DFT results

According to HSE06+SOC, a neutral As vacancy defect in AlAs2Na3 [Ibam] (48-atom cell) (remark: doubtful) has a calculated maximum bandgap in the neighbourhood of the Fermi energy of 0.708 eV.